LAK on r2SCAN geometries predicts that an O atom (bonded to 1 In and 3 Zn; 3.08 Å from the defect) at an O vacancy holding one H (charge -1; as H on metal; the missing O was bonded to 2 In and 2 Zn; nearest metals Zn at 1.8 Å, In at 2.0 Å, Zn at 2.3 Å, In at 2.7 Å and In at 3.7 Å) in amorphous multicomponent oxide with In, Ga and Zn cations in a mole ratio of 5:1:6 (remark: such values missed their lab check; a learned potential made the glass; it may ionize in a larger cell; metals trap two of the electrons, and in HSE06 such forms are almost never as stable as charge +1) has a C_Q(¹⁷O) of -1.39 MHz.
HSE06 on r2SCAN geometries predicts that an O atom (bonded to 1 In, 1 Ga and 1 Zn; 3.76 Å from the defect) at an O vacancy (charge +2; the missing O was bonded to 2 In, 1 Ga and 1 Zn; nearest metals Zn at 2.0 Å, In at 2.4 Å, Ga at 2.6 Å, In at 2.8 Å and Zn at 3.2 Å) in melt-quenched amorphous InGaZnO4 (quench rate 3 K/ps) (remark: such values missed their lab check; a learned potential made the glass; the sign means little, as η is near 1) has a C_Q(¹⁷O) of 3.67 MHz.